Q: What does DFT-HSE06 give for a boron dopant on a silicon site next to a phosphorus dopant on a silicon site in α-quartz SiO2 (space group P3221) (spin-1/2 center with charge +1 and roughly C1 symmetry)?
A: The N↑ − N↓ summed over all B atoms is -0.02 electrons, the N↑ − N↓ summed over all O atoms is 1.02 electrons, the N↑ − N↓ summed over all P atoms is 0.00 electrons and the N↑ − N↓ summed over all Si atoms is 0.00 electrons.

Q: What does DFT-HSE06 give for a boron dopant on a germanium site next to hydrogen at an interstitial site in zinc-blende Si0.5Ge0.5 (space group F-43m) (ordered alloy, spin-1/2 defect with charge -1, symmetry close to C_3v) (remark: this charge is never the stable one; probably depends on the cell's size)?
A: The N↑ − N↓ summed over all B atoms is 0.11 electrons, the N↑ − N↓ summed over all Ge atoms is 0.22 electrons, the N↑ − N↓ summed over all H atoms is 0.07 electrons and the N↑ − N↓ summed over all Si atoms is 0.60 electrons.

Task: estimate the DD-PBE0 on HSE06 geometries result for a nitrogen vacancy next to hydrogen at an interstitial site in h-BN (space group P63/mmc) (experimental lattice parameters, q = -1, S = 1/2, approximately Cs symmetry).
Answer: N↑ − N↓ summed over all B atoms 0.86 electrons, N↑ − N↓ summed over all H atoms 0.04 electrons and N↑ − N↓ summed over all N atoms 0.10 electrons

Q: What does PBEsol on HSE06 geometries give for a boron dopant on a silicon site next to a carbon dopant on a nitrogen site in β-Si3N4 (space group P63/m) (q = +1, S = 1/2, 3-fold coordinated N site with a mean Si–N distance of 1.73 Å, approximate C1 symmetry)?
A: The N↑ − N↓ summed over all B atoms is 0.01 electrons, the N↑ − N↓ summed over all C atoms is 0.67 electrons, the N↑ − N↓ summed over all N atoms is 0.23 electrons and the N↑ − N↓ summed over all Si atoms is 0.08 electrons.

Task: estimate the PBEsol on HSE06 geometries result for substitutional boron next to substitutional gallium in Si-I (S = 1/2 center, net charge -1, symmetry ~C3v) (remark: probably depends on the cell's size).
Answer: N↑ − N↓ summed over all B atoms 0.13 electrons, N↑ − N↓ summed over all Ga atoms 0.06 electrons and N↑ − N↓ summed over all Si atoms 0.81 electrons

Q: What does PBEsol on HSE06 geometries give for B on C's site next to B on C's site in 4H-SiC (space group P63mc) (4H polytype, charge +1, spin 1/2, on the quasi-cubic site of C and the quasi-cubic site of C, about C1 symmetry) (remark: probably depends on the cell's size)?
A: The N↑ − N↓ summed over all B atoms is 0.17 electrons, the N↑ − N↓ summed over all C atoms is 0.69 electrons and the N↑ − N↓ summed over all Si atoms is 0.14 electrons.

Task: estimate the DFT-HSE06 result for a boron dopant on a silicon site in sinoite (Si2N2O) (net charge +1, spin quantum number 1, approx. C1 local symmetry).
Answer: N↑ − N↓ summed over all B atoms -0.02 electrons, N↑ − N↓ summed over all N atoms 1.86 electrons, N↑ − N↓ summed over all O atoms 0.17 electrons and N↑ − N↓ summed over all Si atoms -0.01 electrons